According to PBEsol, KHSO3 in P-1, No. 2 (remark: doubtful) has a hole effective mass mh* harmonically averaged over directions of 4.440 m0.
At the r2SCAN-L level, Ga2AsP in Pmc2_1, No. 26 (1/1 SL) shows a hole effective mass mh* harmonically averaged over directions of 0.209 m0.
At the LDA level, LaScAl2O6 in P4/mmm, No. 123 (1/1 SL) shows a hole effective mass mh* harmonically averaged over directions of 0.838 m0.
According to HSE06, copper indium telluride in Pmn2_1, No. 31 has a hole effective mass mh* harmonically averaged over directions of 0.401 m0. In experiments on CuInTe2 (chalcopyrite, I-42d), the hole mass is 0.158 m_e (split-off, optical).
At the r2SCAN+rVV10 level, wurtzite GaP in P63mc shows a hole effective mass mh* harmonically averaged over directions of 0.285 m0. In experiments on GaP (sphalerite, F-43m), the hole mass is 0.67 m_e.
According to r²SCAN, Al2Si2SbP in Pc, No. 7 (2/2 SL) has a hole effective mass mh* harmonically averaged over directions of 0.319 m0.
At the vdW-DF-cx level, Ba2Sr2SbBiO in I4mm, No. 107 (1/1 SL) shows a hole effective mass mh* harmonically averaged over directions of 0.240 m0.
At the LMBJ level, KBaSb in P6_3/mmc, No. 194 shows a hole effective mass mh* harmonically averaged over directions of 0.245 m0.